Simulation summary

Q: What does PBEsol give for B atoms randomly occupying interstitial sites in cobalt (space group P6₃/mmc, No. 194) (defect-to-lattice-site ratio 6.2:100, initial spin moments aligned parallel) (remark: many defects may have changed form on relaxing; not fully relaxed)?
A: The typical spacing from one boron atom to the closest other boron atom is 2.56 angstrom, the typical interatomic distance from boron to the closest cobalt atom is 1.89 angstrom and the typical spacing from one cobalt atom to the closest other cobalt atom is 2.37 angstrom.